Cs4AuSF (I4mm) / r2SCAN+rVV10 / F 2p orbital occupancy per atom: 5.9 / occupied F 2p band center relative to the valence band maximum: -3.74 eV
Ag3InAl2Se6 (I-4) / r2SCAN+rVV10 / Se 4p orbital occupancy per atom: 4.7 / occupied Se 4p band center relative to the valence band maximum: -2.80 eV
Ir$_4$MnW$_3$ (No. 139) / r2SCAN / W 5d orbital occupancy per atom: 4.9 / occupied W 5d band centre relative to E$_F$: -3.38 eV / Mn 3d orbital occupancy per atom: 5.6 / occupied Mn 3d band centre relative to E$_F$: -2.65 eV / Ir 5d orbital occupancy per atom: 7.9 / occupied Ir 5d band centre relative to E$_F$: -3.73 eV
Ga$_3$AuLa$_2$ (No. 69) / r2SCAN / Ga 4s orbital occupancy per atom: 1.1 / occupied Ga 4s band centre relative to E$_F$: -6.46 eV / Ga 4p orbital occupancy per atom: 2.3 / occupied Ga 4p band centre relative to E$_F$: -2.15 eV
IrFeSc (No. 74) / r2SCAN / Sc 3d orbital occupancy per atom: 1.9 / occupied Sc 3d band centre relative to E$_F$: -2.25 eV / Fe 3d orbital occupancy per atom: 6.6 / occupied Fe 3d band centre relative to E$_F$: -2.88 eV / Ir 5d orbital occupancy per atom: 8.1 / occupied Ir 5d band centre relative to E$_F$: -3.17 eV
GaAuCu$_4$ (No. 59) / r2SCAN / Cu 3d orbital occupancy per atom: 9.8 / occupied Cu 3d band centre relative to E$_F$: -3.11 eV / Au 5d orbital occupancy per atom: 9.7 / occupied Au 5d band centre relative to E$_F$: -5.42 eV / Ga 4s orbital occupancy per atom: 1.4 / occupied Ga 4s band centre relative to E$_F$: -7.23 eV
Ti4Ga2CN (P-3m1) / r2SCAN / Ti 3d orbital occupancy per atom: 2.8 / occupied Ti 3d band centre relative to E$_F$: -2.48 eV / Ga 4s orbital occupancy per atom: 1.2 / occupied Ga 4s band centre relative to E$_F$: -6.13 eV / Ga 4p orbital occupancy per atom: 2.3 / occupied Ga 4p band centre relative to E$_F$: -2.75 eV
NiCoBaP$_2$ (No. 119) / r2SCAN / Ba 5p orbital occupancy per atom: 6.0 / occupied Ba 5p band centre relative to E$_F$: -13.87 eV / Co 3d orbital occupancy per atom: 7.9 / occupied Co 3d band centre relative to E$_F$: -2.69 eV / Ni 3d orbital occupancy per atom: 8.9 / occupied Ni 3d band centre relative to E$_F$: -2.68 eV
SnNiCe (No. 62) / r2SCAN / Sn 5s orbital occupancy per atom: 1.3 / occupied Sn 5s band centre relative to E$_F$: -7.55 eV / Sn 5p orbital occupancy per atom: 2.9 / occupied Sn 5p band centre relative to E$_F$: -2.36 eV
PaTlBr$_6$ (No. 12) / r2SCAN+rVV10 / Br 4p orbital occupancy per atom: 5.2 / occupied Br 4p band center relative to the valence band maximum: -1.35 eV
Ga$_2$AgLa$_6$ (No. 71) / r2SCAN / La 5d orbital occupancy per atom: 2.2 / occupied La 5d band centre relative to E$_F$: -1.13 eV / La 4f orbital occupancy per atom: 0.1 / occupied La 4f band centre relative to E$_F$: -0.79 eV / Ag 4d orbital occupancy per atom: 9.7 / occupied Ag 4d band centre relative to E$_F$: -4.88 eV
Sn$_2$FeLa$_2$ (No. 12) / r2SCAN / La 5d orbital occupancy per atom: 2.2 / occupied La 5d band centre relative to E$_F$: -1.81 eV / La 4f orbital occupancy per atom: 0.1 / occupied La 4f band centre relative to E$_F$: -1.36 eV / Fe 3d orbital occupancy per atom: 6.6 / occupied Fe 3d band centre relative to E$_F$: -2.88 eV